Simulation summary

Q: What does PBEsol on rescaled r²SCAN geometries give for a P interstitial defect (Pᵢ) in MoSi₂ (space group No. 139) (another low-energy configuration, P with 4 Si and 3 Mo neighbors and 0.73 Å from the closest Si site of the perfect crystal, host Si pushed off-site) (remark: not checked against measurements)?
A: The ΔE without ZPE vs. the lowest-energy r2SCAN site (P next to 4 Si and 4 Mo) is 0.10 eV.

Task: estimate the RPBE on rescaled r²SCAN geometries result for a B interstitial defect (Bᵢ) in V₂N (space group No. 162) (other low-energy B position, 6 V + 2 N coordination, distance to nearest ideal V site 1.96 Å) (remark: not checked against measurements; the lowest interstitial has a host atom off its site, which may take a high barrier to reach).
Answer: energy relative to the most stable r2SCAN site (B with 6 V and 1 N neighbors, host N displaced off the lattice sites) excluding zero-point energy 0.13 eV

Q: What does PBEsol on rescaled r²SCAN geometries give for a Br interstitial defect (Brᵢ) in Cu (space group No. 225) (additional low-lying site, Br in 7-fold Cu coordination, offset by 1.57 Å from the nearest unrelaxed Cu position) (remark: not checked against measurements; the small cell strains the interstitial, raising its energy)?
A: The energy relative to r2SCAN's most stable site (Br next to 6 Cu, host Cu displaced off the lattice sites), without zero-point energy is 0.06 eV.

Q: What does r²SCAN give for a He interstitial defect (Heᵢ) in Al (space group No. 225) (additional low-lying site, He in 4-fold Al coordination, offset by 1.72 Å from the nearest unrelaxed Al position) (remark: not checked against measurements)?
A: The ΔE without ZPE vs. the lowest-energy r2SCAN site (He next to 6 Al) is 0.09 eV.